Computed values

compound & space group & theory & result \\
\hline
Na$_2$Ca$_6$Mn$_8$Si$_{15}$H$_3$O$_{45}$B & P1 & r²SCAN+U & bulk modulus K 92 GPa \\
Nb$_{17}$Se$_3$S$_4$ & P4mm & r²SCAN+rVV10 & crystal density 7.50 g/cm³; energy above the lowest-energy combination of other phases 101 meV/atom; cohesion energy 6.21 eV atom⁻¹; density of states at the Fermi level 0.61 per eV per atom \\
Al$_3$NbO$_{12}$P$_2$ & C222$_1$ & DD-r²SCANH with spin-orbit coupling & computed energy gap 9.91 eV \\
Sn$_8$HgSr$_{15}$O$_{32}$ & Pm & r²SCANh & computed energy gap 3.67 eV \\
Na$_3$HI$_2$ & Pnma & HSE06 hybrid DFT & computed smallest direct band-gap energy E$_g$,dir 4.54 eV; computed band gap with SOC 4.40 eV \\
Mg$_4$SrGe$_3$ & P4/mmm & r2SCAN meta-GGA & shear modulus 43 GPa; elastic modulus 102 GPa \\
Ga$_3$IrNi$_2$ & Cmmm & r2SCAN meta-GGA & volume 15.0 Å³/atom \\
Bi$_8$Ni$_6$Sc$_6$Y$_3$CaK$_3$Se$_3$ & P3m1 & r²SCAN+rVV10 & degree of elongation of the equilibrium particle shape 1; flatness of the Wulff polyhedron 1.83; proportion of the equilibrium particle surface occupied by the dominant facet type 40 %; surface energy weighted by Wulff facet area fractions 0.78 J m⁻²; E$_f$ of a 5 nm nanoparticle -0.729 eV atom⁻¹ \\